Task: estimate the r2SCAN result for LuCuO2 [P63/mmc] (at 600 K).
Answer: third-order anharmonic force in classically sampled thermal configurations as a percent of the harmonic force 27, percentage contribution of four-phonon processes to the scattering of heat-carrying phonons 22 and percentage contribution of tunneling to thermal conductivity 2

Task: estimate the r2SCAN + SOC result for p-type conduction in Ba3YIrO6 [R-3c] (remark: The holes are so heavy that they may hop rather than move in bands, which the calculation assumes).
Answer: thermopower at 600 K for a doping level of 1e+18 cm⁻³ 785 μV/K, thermopower at 600 K for a doping level of 1e+19 cm⁻³ 587 μV/K, thermopower at 600 K for a doping level of 1e+20 cm⁻³ 388 μV/K and thermopower at 600 K for a doping level of 1e+21 cm⁻³ 184 μV/K